Calculated properties

Ge(111), with one H on each top Ge atom, etch step (*Ge)SiF3 + F(g) → *Ge• + SiF4(g) (F• breaking the last Si-Ge back bond, from the Si side), 1.25 nm² cell by r2SCAN+rVV10 (remark: its electronic state is in doubt) → zero-point contribution to the reaction energy with reactants and products both at infinite separation 0.06 eV
ordered Hf0.5Zr0.5O2 (space group No. 7), La_Zr-N_O complex, polar orthorhombic phase, alternating Hf/Zr (001) layers, charge state +1, S = 1/2, O site coordinated by 2 Hf and 2 Zr (average distance 2.19 Å), approximately C1 symmetry by r2SCAN on HSE06 geometries → net spin magnetization summed over all Hf sites 0.00 electrons, net spin magnetization summed over all La sites 0.00 electrons, net spin magnetization summed over all N sites 0.65 electrons, net spin magnetization summed over all O sites 0.35 electrons, net spin magnetization summed over all Zr sites 0.00 electrons
bare c(4×4)β-reconstructed GaAs(001) surface, reaction Bi(CH3)3(g) → Bi(CH3)2* + CH3* (dissociative adsorption) at the two atoms of one dimer (bare As and bare As), dimer in the middle position of its block, in-plane cell area 1.28 nm² by r2SCAN+rVV10 (remark: this method missed its lab check on barriers) → barrier height referenced to the adsorbed state 1.91 eV, energy of the transition state above the separated reactants 1.48 eV, activation energy of the reverse reaction 2.37 eV, overall kinetic barrier (largest cumulative energy climb between any state and a later one) 1.91 eV
polar orthorhombic (Pca21) Hf0.5Zr0.5O2 with Mg on 6.25% of the cation sites and W on 6.25% of the cation sites, stress-free, one quasi-random Hf14Zr14Mg2W2O64 cell, uniform polarization reversal with the polar and spacer layers swapping roles by r2SCAN+rVV10 (remark: another path to the same state is lower) → transition-state volume per cation 35.20 Å^3, calculated bandgap (at the transition state) 3.27 eV
amorphous In-Zn oxide (In:Zn = 1:2), In atom (bonded to 6 O at 2.10 to 2.34 Å), defect-free, quenched sample 5 by LAK on r2SCAN geometries (remark: such values missed their lab check, which had only other elements; a learned potential made the glass) → ¹¹⁵In C_Q 186 MHz
the gas-phase silylation MoOF4 + Si2Cl6 → MoO(SiCl3)F3 + SiCl3F by PW6B95-D3(BJ)//ωB97X-D3(BJ) (remark: not checked against measurements) → ΔH‡(298 K) relative to separated reactants on the singlet surface 128.7 kJ mol⁻¹
silanol-terminated SiO2(101) in the α-cristobalite structure, αOH = 4.9 OH/nm² (single silanols only), reaction O-AlMe2* + O3 → O-AlMe(OOOMe)* (oxidant's insertion; following O-H* + AlMe3 → O-AlMe2* + CH4; the grafted Al is bonded to one O and one OH of the surface), surface supercell of 1.63 nm² by rev-vdW-DF2//r2SCAN+rVV10 (remark: not checked against measurements; the surface has already gained unpaired spins) → reactant adsorption energy (negative if bound) -0.64 eV
Ru(0001), with a quarter layer of O in hcp hollows (2×2), surface O atom (bonded to Ru, and to C of the adsorbate; 0.8 Å above the adsorbate-free surface's top heavy atom) beside reacted dicobalt hexacarbonyl tert-butylacetylene (split into C12H9Co2O6 (on O and Ru) and H (on Ru)), coverage 0.57 per nm² by PBEsol ΔSCF on r2SCAN+rVV10 geometries (remark: its lab check passed, but had no case like this; other products may be lower) → binding energy of the O 1s photoemission line (zero at the Fermi level, calibrated using one measured line) 530.80 eV
indium gallium oxide (amorphous, 1 In per 2 Ga), O atom (bonded to 1 In and 2 Ga; 3.60 Å from the defect) at interstitial H (charge -1; as H on metal; nearest metals Ga at 1.6 Å, In at 2.5 Å, Ga at 2.7 Å, Ga at 2.8 Å and In at 3.5 Å) by r2SCAN meta-GGA (remark: not checked against measurements; a learned potential made the glass; usually not the lowest form at this charge; includes a lasting rearrangement of the glass; without the cell's charged background, about 0.2 eV higher per unit of positive charge; with the core hole its sign may differ) → O 1s XPS binding energy shift (initial-state approximation) referenced to the mean of all O sites in the defect-free film -0.27 eV, initial-state O 1s core-level shift (CLS) from the same atom's binding energy in the pristine structure 0.07 eV
HF-assisted hydrolysis of the Si–O bond in Si(OH)3-OH in water, 3 extra explicit H2O, [etchant] = 1 M, associative pathway by LC-ωPBE-D3(BJ)/SMD//B3LYP-D4 (remark: this method missed its lab check) → largest free energy barrier at 25 °C measured from the reactants or any preceding minimum 81.9 kJ mol⁻¹, per-bond log10 TST rate (rate in s⁻¹) for 1 M etchant at T = 25 °C -1.6
amorphous indium gallium zinc oxide with an atomic ratio of In:Ga:Zn = 3:1:2, O atom (bonded to 3 In and 1 Zn; 3.62 Å from the defect) at interstitial H (charge -1; as a hydroxyl; nearest metals Ga at 2.3 Å, In at 2.6 Å, In at 2.8 Å, In at 2.8 Å and Ga at 3.0 Å) by LAK on r2SCAN geometries (remark: such values missed their lab check; a learned potential made the glass; it may ionize in a larger cell; metals trap two of the electrons, and in HSE06 such forms are almost never as stable as charge +1; the sign means little, as η is near 1) → C_Q(¹⁷O) 1.14 MHz
Ga-on-As defect near the interface of Al2O3 on an As-terminated GaAs(001) substrate, 9.4 Å into the GaAs from interface 2, the lower As-terminated (001) face of GaAs against Al2O3, at a site bonded to 4 Ga by HSE06 hybrid DFT (remark: one site in one model; not converged with the cell's size; this method missed its lab check) → Hubbard U of the defect level, U_eff, with q = +1 as the middle charge state 0.22 eV, Hubbard U of the defect level, U_eff, with q = 0 as the middle charge state 0.43 eV, Hubbard U of the defect level, U_eff, with q = -1 as the middle charge state 0.32 eV
monoclinic ZnGaInO4 (space group No. 10), Ir_Ga, Ga and Zn ordered in rows, charge 0, spin 1, about Cs symmetry, nucleus: Ir with 5 O at 2.02 to 2.10 Å, part of the defect and with the most spin by PBEsol on HSE06 geometries (remark: transition-metal guests' couplings missed their lab check; much of the isotropic part may be the PAW potential's error; the PAW potential made test molecules' isotropic parts too large; the orbital term is left out, and may be large; the isotropic part lacks core polarization) → isotropic hyperfine constant a_iso of iridium-193 -14.3 MHz
single Ta atom adsorbed at a close-packed step of Nb(110) by transition-state theory on PBEsol (remark: the same calculation in r2SCAN+rVV10 missed its lab check on barriers) → single-path rate of adatom descent at the step via the hopping mechanism at 25 °C 3.1e-19 s⁻¹, single-path rate of adatom descent at the step via the hopping mechanism at 100 °C 4.7e-13 s⁻¹, single-path rate of adatom descent at the step via the hopping mechanism at 250 °C 5.2e-06 s⁻¹, single-path rate of adatom descent at the step via the hopping mechanism at 400 °C 0.042 s⁻¹
trigonal Nb2N (space group No. 162), Na_i by RPBE on r2SCAN geometries (remark: not checked against measurements) → solution energy of Na relative to bulk Na 7.80 eV
bulk MnCl2 crystal (space group R-3m), etch reaction MnCl2(s) + dmpe(g) → MnCl2(dmpe)(g) (dmpe = 1,2-bis(dimethylphosphino)ethane) by ωB97M-V//r2SCAN+rVV10 (remark: only r2SCAN+rVV10 has a lab check's verdict) → overall ΔE per removed atom 0.64 eV
Al2SiO5 in non-crystalline form, reaction Si-O + H2 → Si-H + H-O of one molecule with one Si-O bond, minimum over the sampled bonds of this type by PBE0-D3(BJ) on r2SCAN+rVV10 geometries (remark: barely checked against measurements; a learned potential made the glass; probably about 0.2 eV too low, to judge by coupled cluster on molecules; the search is unsure in glasses with a metal; the attacked bond doesn't fully break) → saddle-point energy (isolated molecule + pristine glass taken as zero) 1.42 eV
polar orthorhombic HfO2 (space group No. 29), Ti_Hf-H_i complex, charge +1, C1 symmetry, local vibrational mode: the 2nd highest of 3, a bend or wag of H across its bond to O by r2SCAN meta-GGA → vibrational frequency in the harmonic approximation 986 cm⁻¹, ω_harm (¹⁶O→¹⁸O, one O at 0.98 Å from defect H) 984 cm⁻¹
gaseous GaMe3, name: trimethylgallium (TMGa) by binary-encounter-Bethe (BEB) theory on Hartree-Fock orbitals with an ωB97M-V threshold (remark: this method missed its lab check) → maximum total ionisation cross section by electron impact 12.4 Å²
Al(CH3CH(CH2)CH3)Cl* ⟶ Al(CH3CH(CH2)CH3)* + Cl* over the Al termination of D023-type ZrAl3(110) by rev-vdW-DF2 (remark: this method missed its lab check) → forward barrier Ea,fwd, referenced to the adsorbed reactant 0.13 eV
h-BN, O_N-Si_B complex, at the measured lattice, charge -2, C1 symmetry, atom: the defect's O, with 2 B as neighbours by RPBE → highest local vibrational mode (LVM) frequency with only this atom allowed to move 847 cm⁻¹
clean GaP(110) surface, recoil ejection of Ga from the surface, Ga atom 0.60 Å below the topmost atom, with 3 Ga-P bonds to the surface, 7.103 eV recoil along the outward surface normal, 1.25 nm² cell, 0 K, single trajectory by r2SCAN molecular dynamics → net potential-energy increase ΔEp after 13.39 fs 0.82 eV, net potential-energy increase ΔEp after 24.66 fs 1.86 eV, net potential-energy increase ΔEp after 40.1 fs 2.92 eV, net potential-energy increase ΔEp after 54.31 fs 3.38 eV, net potential-energy increase ΔEp after 72.34 fs 3.83 eV, net potential-energy increase ΔEp after 91.89 fs 4.38 eV
cubic Y2O3 (space group No. 206), N_O-N_O complex, charge -1, spin 1/2, about C2 symmetry, nucleus: O with 4 Y at 2.28 to 2.32 Å, 4.59 Å from the atom with the most spin, mean of 2 alike by HSE06 hybrid DFT (remark: this charge is never the stable one) → smallest-magnitude principal value of the ¹⁷O hyperfine tensor -2.52 MHz, intermediate-magnitude principal value of the ¹⁷O hyperfine tensor -2.54 MHz, ¹⁷O HFC principal value Aii (greatest in magnitude) -7.01 MHz, A_iso^core(¹⁷O) 1.19 MHz
adsorbate-free Ir(111), surface Ir atom (bonded to 9 Ir, and to Mo of the adsorbate; 0.1 Å above the adsorbate-free surface's top heavy atom) beside the adsorbed product of the step MoO2Cl2 → MoOCl2* + O*, surface concentration Γ = 0.98 nm⁻² by r2SCAN on r2SCAN+rVV10 geometries (remark: the product may have lower forms) → ground-state Bader charge of Ir -0.26 e, Bader charge of Ir with the core hole (hole charge included) -0.40 e
C on Si's site with added H near the interface of nitrided SiO2 on 4H-SiC(11-20), 0.9 Å from interface 1, 4H-SiC side by HSE06 hybrid DFT (remark: one site in one model; the passivant doesn't stay bonded at the defect) → net spin polarization N↑ − N↓ in charge state 0 1 Bohr magnetons, Hirshfeld spin population of the most spin-polarized atom, C, charge state 0 0.52 Bohr magnetons
the reaction Pt(CH2CHCH2)2* → Pt(CH2CHCH2)(CH2CHCH)* + H* on Pt(111) by rev-vdW-DF2 → stretched C-H bond length in the TS geometry (bond breaking) 1.50 Å, imaginary frequency of the transition state (magnitude, rigid slab) 752 cm⁻¹, net adsorbate charge at the transition state from Bader analysis 0.25 e, ΔZPE‡ (forward) -0.14 eV
(11-20) face of 4H-SiC, initially bare, after uptake of 3.7 S per square nanometre, removal of one surface atom as CS2(g), cell area 1.07 nm² by HSE06//r2SCAN+rVV10 (remark: not checked against measurements; an upper bound) → removal energy at the easiest site found, with any ligands taken from the surface 5.28 eV
one Cl atom on free-standing monolayer h-BN with a single N vacancy, the relaxed defect's two sides differ, and one is called the upper by transition-state theory on rev-vdW-DF2 on r2SCAN+rVV10 geometries (remark: not checked against measurements; the atom probably desorbs more easily than it passes; assumes that the spin changes freely; rough, by a factor of ten or more; no tunnelling) → decadic log of the permeation rate constant (s⁻¹) from the landing site, approach from above, 25 °C -79.4, decadic log of the permeation rate constant (s⁻¹) from the landing site, approach from above, 400 °C -28.5
bare NiAl(110), ordered monolayer of the thiol C18H38S (R-SH → RS* + ½ H2, R = octadecyl) by BEEF-vdW on rev-vdW-DF2 geometries (remark: this kind of calculation missed its lab check) → packing density with the lower energy per molecule (3.46 vs. 4.33) 4.33 molecules/nm²
β-phase Si3N4(0001) with mixed surface termination, 6.0 NH2 plus 6.0 NH per nm², etch step (*N)2(*NH)Si(NH2) + HF(g) + NH3(g) → (*N)(*NH)SiF(NH2) + *NH + NH3(g) (HF breaking the Si-N back bond (to *N), with NH3 as the proton's relay), cell area 1.50 nm² by r2SCAN+rVV10 (remark: this method missed its lab check on barriers) → reverse barrier from an intermediate 0.32 eV
phosphosilicate glass with one P to eight Si (modelled as Si32P4O74), reaction P-O + CH3OH → P-OCH3 + H-O of one molecule with one P-O bond, at one 1.59 Å bond picked for a low transition state, with the attacked P bonded to 4 O, and the leaving O to 1 P and 1 Si at an angle of 136° to the bond by rev-vdW-DF2 on r2SCAN+rVV10 geometries (remark: not checked against measurements; the glass is a bond-switching model) → energy of the pre-reaction complex relative to the gas-phase molecule and the bare glass -0.41 eV
amorphous In-Zn oxide (In:Zn = 1:5), O atom (bonded to 4 Zn; 3.41 Å from the defect) at an O vacancy (charge +2; the missing O was bonded to 4 Zn; nearest metals Zn at 1.7 Å, Zn at 2.4 Å, Zn at 2.7 Å, Zn at 2.9 Å and In at 3.1 Å) by LAK on r2SCAN geometries (remark: such values missed their lab check; a learned potential made the glass; includes a lasting rearrangement of the glass) → C_Q(¹⁷O) 2.72 MHz